DFT results

Compound  Symmetry  Case  Method  Remark  Result
Mn3Pt  P-4m2  at 300 K  r²SCAN  metallic, and in good metals electrons carry most of the heat; the lattice part leaves out scattering by electrons, so may be too high  electronic thermal conductivity at 300 K from the Wiedemann–Franz law (PBEsol) 8.2 W m-1 K-1; lattice thermal conductivity κ_L in the a direction 6.9 W m-1 K-1; lattice contribution to the b-axis thermal conductivity 6.9 W m-1 K-1; κ_L,c 6.5 W m-1 K-1
Pd2B  Pnnm  300 K  r²SCAN  metallic, and in good metals electrons carry most of the heat; the lattice part leaves out scattering by electrons, so may be too high  κ_e (Wiedemann–Franz, 300 K) 65 W m-1 K-1; lattice thermal conductivity 4.5 W m-1 K-1; monoisotopic lattice thermal conductivity 4.6 W m-1 K-1; phonon thermal conductivity κ_ph in grains of size 100 nm 3.6 W m-1 K-1; lattice thermal diffusivity 1.6 mm²/s; volumetric specific heat at constant volume 2.76 MJ/(m³ K); anharmonic phonon linewidth as a percentage of phonon frequency (weighted by heat capacity) 2.9